When Mg2Ta7V2Be32C26 in P4/mmm, no. 123 is calculated with DFT (r2SCAN), the B0 is 218 GPa. When MgZn2GaN3 in R3m, no. 160 is calculated with DFT (r2SCAN), the B0 is 152 GPa. We ran DFT (r2SCAN) on Y3Sc5Ni8 in Pm-3m, no. 221 and found that its B0 is 104 GPa. When Cs10Rb2TiPb5Sn3S4 in P-1, no. 2 is calculated with r²SCAN+rVV10, the B0 is 11 GPa.